DFT results

PBEsol run on tetragonal GaIn4N5 (space group #119) finished: bulk modulus = 144 GPa
PBEsol run on monoclinic Ba3Sr3SSe3Te2 (space group #8) finished: reciprocal of the direction-averaged inverse hole effective mass = 0.431 m₀, VRH shear modulus G = 23.55 GPa, Young's modulus E in the Hill approximation = 59.04 GPa, highest phonon frequency at q = 0 for the cell used in the calculation = 183.7 cm-1, alloy formation enthalpy from the C2/m parent compounds Ba6SSe3Te2 and Sr6SSe3Te2 = 3.879 meV per atom, Voigt-Reuss-Hill Poisson ratio ν_VRH = 0.253
LDA run on orthorhombic Cr3Co (space group #47) finished: DOS near E_F (about ±0.2 eV) = 1.151 states/eV per atom, average Fermi velocity = 3.091 10⁵ m/s
PET-OMat-S (machine-learned potential) run on full-Heusler TiPd2Sn finished: formation energy from the elements = -0.61 eV/atom
SevenNet-0 (machine-learned potential) run on trigonal Rh3As2 (space group #164) finished: volume per atom = 16.0 Å^3/atom
PBEsol run on orthorhombic Ti2AgAl3 (space group #65), +1.5% biaxial strain parallel to (010) finished: lowest optical phonon frequency at Γ (imaginary shown as negative) = 112.8 cm-1
r2SCAN run on monoclinic Pb2Cd2SeSTe2 (space group #6) finished: reciprocal of the direction-averaged inverse hole effective mass = 0.501 m₀
PBEsol run on monoclinic CsRb2Ir3S6 (space group #8) finished: volume per atom = 21.1 Å^3/atom
PBEsol run on rhombohedral NaTlSe2 (space group #166) (remark: doubtful: the gap is so narrow that the bands may be crossed or inverted) finished: calculated band-gap energy = 0.11 eV
r2SCAN+D4 run on SrAgO2 (space group C2/m) finished: formation energy from the elements = -1.68 eV/atom
PBEsol run on monoclinic In2Sc3P2N3 (space group #12) finished: DOS near E_F (about ±0.4 eV) = 0.200 states/eV per atom
HSE06 run on rhombohedral NaCaCdInBr6 (space group #146) finished: calculated band-gap energy = 3.19 eV